Simulation summary

MoSiC2 (space group P-4m2), B incorporated on the C sublattice (BC), doped with 25% boron
functional: GGA-PBE
average DOS within approximately ±0.4 eV of the Fermi level: 0.592 states/eV per atom

PbHgNa2Li4 (space group P4/mmm)
functional: r²SCAN
average DOS within approximately ±0.4 eV of the Fermi level: 0.373 states/eV per atom

NbWSe2Te2 (space group P3m1)
functional: LDA
remark: doubtful: the average over energy may be far from the value at the Fermi level itself, and can even change the other way
average DOS within approximately ±0.4 eV of the Fermi level: 0.456 states/eV per atom

Cr3Ir (space group Pm-3n), Ru substituting for Ir, 25% Ru
functional: LDA
average DOS within approximately ±0.4 eV of the Fermi level: 1.364 states/eV per atom

AlPtMo6 (space group Pm-3), neutral Pt-on-Al antisite (PtAl), supercell of 32 atoms
functional: GGA-PBE
average DOS within approximately ±0.4 eV of the Fermi level: 0.774 states/eV per atom

PdNi7Ge4Si4 (space group Pm), neutral Pd-on-Ge antisite (next to 6 Ni and 2 Si), 32-atom cell
functional: vdW-DF2
average DOS within approximately ±0.4 eV of the Fermi level: 0.333 states/eV per atom

Ga2CO (space group P3m1)
functional: GGA-PBE
average DOS within approximately ±0.4 eV of the Fermi level: 0.098 states/eV per atom

V3TiO8 (space group Cmmm), Cl incorporated on the O sublattice (Cl_O) (site 3 of 3), 1 in every 16 substituted
functional: GGA-PBEsol
average DOS within approximately ±0.4 eV of the Fermi level: 0.430 states/eV per atom
near-EF spin polarization: 66.37 %
net spin magnetic moment per cell: 6.826 μ_B
highest spin moment of any atom: 0.937 μ_B